Computed values

At the PBE0-D3(BJ)//ωB97X-D3(BJ) level, the gas-phase dissociative ionization e⁻ + BMe(NMe3) → BMe + NMe3⁺ + 2 e⁻ (remark: not checked against measurements) shows a thermochemical threshold energy at 0 K of 8.19 eV.
At the HSE06-D3(BJ)//r2SCAN+rVV10 level, the reaction Zr* + TMEDA(g) → Zr(TMEDA)* (TMEDA = tetramethylethylenediamine) at a top Zr atom (originally bonded to already come out onto the surface, 6.4 Å from its site, and has 6 F) on fluorinated monoclinic ZrO2(-111), with 18.0 F per nm² (in a rebuilt form of the surface, 1.33 nm² cell) (remark: not checked against measurements; the surface has many rebuilt forms, and lower ones may exist; the surface is metastable, as it has a lower form) shows a reaction energy of the ligand's uptake of -2.49 eV.
At the ωB97X-D3(BJ) level, the pre-reaction complex of the gas-phase protolysis TiI₄ + CH₃OH → Ti(CH₃O)I₃ + HI (calculated as a singlet) shows a H-I distance (bond that the reaction forms) of 2.70 Å and a H-I Mayer bond order (bond that the reaction forms) of 0.04.
At the r²SCAN level, a Zn atom (neighbours O at 2.03, 2.06, 2.11 and 2.12 Å; H at 1.77 Å; nearest metal In at 2.99 Å; 1.77 Å from the defect) at interstitial H (charge -1; as H on metal; nearest metals Zn at 1.8 Å, In at 1.8 Å, In at 2.8 Å, Ga at 2.9 Å and In at 3.0 Å) in amorphous 4:1:1 indium-gallium-zinc oxide (remark: such values missed their lab check; a learned potential made the glass; usually not the lowest form at this charge) shows a quadrupole coupling C_Q of ⁶⁷Zn of 17.9 MHz and a field-gradient asymmetry η of 0.48.
At the DD-PBE0 on HSE06 geometries level, the point defect Se_Si in Si (charge +1, spin 1/2, about Td symmetry, nucleus: Se with 4 Si at 2.51 to 2.54 Å, part of the defect, 2.51 Å from the atom with the most spin) shows a net spin on the atom (in its Voronoi cell) of 0.033 electrons.
At the HSE level, wurtzite GaN co-doped with Mg (12.5% of cation sites) and Si (12.5% of cation sites) (fully relaxed, single Ga₃₆Mg₆Si₆N₄₈ SQS) (remark: not checked against measurements) shows a static permittivity perpendicular to c (at fixed strain) of 9.37 and a static permittivity along c (at fixed strain) of 10.34.
According to harmonic transition-state theory on r2SCAN+rVV10//rev-vdW-DF2, the elementary step COOH* → CO₂* + H* on the Si-terminated (011) surface of PtSi (axes b < a < c) (remark: the same calculation in rev-vdW-DF2 missed its lab check on barriers) has a log10 of the forward rate constant in s⁻¹ (200 °C) of 5.8, a log10 of the forward rate constant in s⁻¹ (300 °C) of 6.8, a log10 of the forward rate constant in s⁻¹ (400 °C) of 7.5 and a log10 of the backward rate constant in s⁻¹ (300 °C, per site at unit coverages) of 0.3.
At the ωB97X-D3(BJ) level, gaseous SiF3(NEtMe)⁺ (doublet, cation of: (ethylmethylamino)trifluorosilane) shows a Hirshfeld charge on the Si atom of 0.72 e, a Hirshfeld charge on each F atom of -0.14 e, a Hirshfeld charge on the ethylmethylamido ligand of 0.69 e, a Hirshfeld spin population on the Si atom of 0.04, a Hirshfeld spin population on each F atom of 0.01 and a Hirshfeld spin population on the ethylmethylamido ligand of 0.94.
At the PBEsol on r2SCAN+rVV10 geometries level, an orthorhombic (Pca2_1) Hf₀.₅Zr₀.₅O₂(001) ferroelectric capacitor with Mo(110) electrodes at zero bias (8 cation planes thick, ordered alloy, bcc Mo strained to fit the film, abrupt single-domain model, polarization counted from cubic fluorite, with 1 O removed for each outermost cation at its top interface, polarized toward the top interface) (remark: the same calculation in HSE06 missed its lab check) shows an electron barrier (interface that the polarization points away from) of 1.22 eV, an electron barrier (interface that the polarization points toward) of 0.35 eV, a hole barrier (interface that the polarization points away from) of 2.78 eV and a hole barrier (interface that the polarization points toward) of 3.65 eV.
According to LAK on r2SCAN geometries, an O atom (neighbours Zn at 2.07 Å (which has 4 O), In at 2.08 Å (5 O), In at 2.11 Å (6 O), Zn at 2.21 Å (5 O); 2.52 Å from the defect) at interstitial H (charge 0; as H on metal; nearest metals Zn at 1.7 Å, Zn at 1.8 Å, Zn at 2.9 Å, In at 3.1 Å and Zn at 3.2 Å) in amorphous In-Zn mixed oxide with a molar In-to-Zn ratio of 1:2 (remark: a learned potential made the glass; this form is never the stable one in HSE06) has an isotropic ¹⁷O hyperfine coupling of -40.1 MHz, a principal ¹⁷O hyperfine value (smallest in size) of -24.4 MHz, a principal ¹⁷O hyperfine value (middle in size) of -24.6 MHz and a principal ¹⁷O hyperfine value (largest in size) of -71.3 MHz.
According to r2SCAN+rVV10//rev-vdW-DF2, BH_ads → B_ads + H_ads on the (111) surface of iridium (remark: the same calculation in rev-vdW-DF2 missed its lab check) has an activation barrier from the adsorbed reactant of 0.27 eV.
At the RPBE on rescaled rev-vdW-DF2 geometries level, Ni-terminated δ-Ni₂Si(100) with As substituted for one Si atom 3.1 Å below the surface (unit cell with b < a < c) (remark: the same calculation in rev-vdW-DF2 missed its lab check on pure metals; run without spin, though it may be magnetic) shows a segregation energy (from the like site 3.5 Å deep, negative if this site is favored) of -0.05 eV.
According to r²SCAN, interstitial Ru in alpha-Al2O3 in R-3c (in its lowest form at each charge) (remark: the supercell may bias an open shell's anisotropy; not checked against measurements) has a slope of the formation energy with tensile biaxial strain in the (001) plane (charge +1, Fermi level at the valence band top) of -282 meV/%, a slope of the formation energy with tensile strain under uniaxial stress along [100] (charge +1, Fermi level at the valence band top, minimum over orientations) of -122 meV/% and a slope of the formation energy with tensile strain under uniaxial stress along [100] (charge +1, Fermi level at the valence band top, maximum over orientations) of -82 meV/%.
At the harmonic transition-state theory on r2SCAN+rVV10//rev-vdW-DF2 level, the formation of MoN(PF₃)₂* and H* from Mo(NH)(PF₃)₂* on the Mo/N-terminated β-Mo₂N(001) slab (remark: the same calculation in rev-vdW-DF2 missed its lab check on barriers) shows a log10 of the forward rate constant in s⁻¹ (200 °C) of 2.6, a log10 of the forward rate constant in s⁻¹ (300 °C) of 4.6, a log10 of the forward rate constant in s⁻¹ (400 °C) of 6.1 and a log10 of the backward rate constant in s⁻¹ (300 °C, per site at unit coverages) of 5.1.
At the rev-vdW-DF2 on r2SCAN+rVV10 geometries level, one Ti atom on free-standing pristine graphene (remark: the same calculation in r2SCAN+rVV10 missed its lab check) shows a binding energy (at its deepest site, against the free atom, positive if bound) of 1.76 eV and an energy relative to the free atom (at the transition state for passing through) of 4.52 eV.
At the LAK on r2SCAN geometries level, nitrogen-doped 4H-SiC (P6_3mc) containing 1.0×10²¹ cm⁻³ of substitutional N_Si (2.08% of that sublattice) (neutral impurity under periodic boundary conditions, hexagonal-layer site surrounded by 4 C, site-symmetry group 3m, cell held at the undoped r2SCAN lattice, without spin-orbit coupling) (remark: not checked against measurements; another form is close in energy, and other methods may prefer it) shows a magnetic moment per dopant of 1 μB, a magnetic moment on N of 0.23 μB and a magnetic moment on N's neighbors of 0.28 μB.